Computed values

1. Pb at the bcc Mo Σ5 (210)[001] symmetric tilt GB, one solute atom per 0.89 nm²: r2SCAN meta-GGA (remark: only its sign was checked against measurements) Rice-Wang change in cleavage work per impurity atom (negative when embrittling), impurity at its minimum-energy site on either cleaved surface -2.75 eV, change in ideal work of separation per area, solute in its most stable free-surface site on either side -0.50 J/m^2
2. P at the Σ13 (431)[-111] symmetric tilt grain boundary in fcc Cu, one solute atom per 0.98 nm²: DFT (PBEsol) (remark: only its sign in r2SCAN was checked against measurements) change in ideal work of separation per segregant atom, Rice-Wang thermodynamic model, segregant remaining at its as-fractured site (negative if embrittling) -0.56 eV